{"compound": "a-InGaZnO (In:Ga:Zn = 1:3:2)", "system": "O atom (neighbours Ga at 1.84 Å (which has 4 O), Ga at 1.90 Å (5 O), In at 2.11 Å (5 O); 2.9 Å from the defect) at an O vacancy (charge +2; the missing O was bonded to 2 Ga and 1 Zn; nearest metals Ga at 1.9 Å, Zn at 2.6 Å, Ga at 2.6 Å, Ga at 3.3 Å and Zn at 3.4 Å)", "method": "LAK ΔSCF on r2SCAN geometries", "remark": "not checked against measurements; a learned potential made the glass; without the cell's charged background, about 0.2 eV higher per unit of positive charge", "core-level O 1s binding-energy shift (relative to its element's mean in the defect-free film) [eV]": 0.11}